First-principles data

Formula; Symmetry; Case; Method; Result
Ga7Mg16TlP8N32; Cm, No. 8; -; r²SCANh; theoretical energy band gap 3.4 eV
SnAu2ZnTeS3; Cm, No. 8; -; HSE06 with spin-orbit coupling where it matters, at 300 K; hole density-of-states effective mass (HSE06) 1.95 m_0
OsInO4; P21/c, No. 14; -; r2SCAN meta-GGA; "density ρ 8.64 g/cm^3; crystal binding energy relative to isolated atoms 5.05 eV per atom"
CdZnGe2P4; I-4; -; derived from HSE06, and from the study of doping limits (r²SCAN, against HSE06's band edges); width of the Fermi-level window between the doping limits 1.47 eV
W2BaO6; C2/m, No. 12; -; HSE06 with spin-orbit coupling where it matters, at 300 K; conduction-band DOS effective mass from HSE06 8.44 m_0
ErRhPb; P-62m; -; r2SCAN meta-GGA; ΔH_f -0.8 eV per atom
α-aluminium oxide; -; -; RPA on RPBE's orbitals, for r²SCAN's lowest face; E_surf (RPA) 1.94 J/m²
Nb3Ge2; P4/mbm; -; DFT (PBEsol); mean E_vac for a set of vacancies 1.36 eV
Be7Cd24MgSe32; P-43m, No. 215; -; r²SCAN+rVV10; "mean sound velocity (Debye average) 2.11 km s⁻¹; maximum speed of sound in any direction 4.17 km s⁻¹; slowest speed of sound in any crystal direction 1.49 km s⁻¹; acoustic impedance Z (polycrystal) 21.4 MRayl; Cahill minimum thermal conductivity κ_min at 300 K 0.48 W/(m K)"
PdBi2O4; P4/ncc, No. 130; neutral vacancy on the O sublattice; r2SCAN meta-GGA; total magnetic moment change ΔM upon vacancy formation 0.00 μ_B
CsPtGe; P63/mmc; -; r2SCAN meta-GGA; average volume per atom 31 A^3/atom
SnTiY2O7; Imma, No. 74; -; DD-r²SCANH with spin-orbit coupling; offset of the lowest direct gap above the band gap computed with DD-r²SCANH 0.20 eV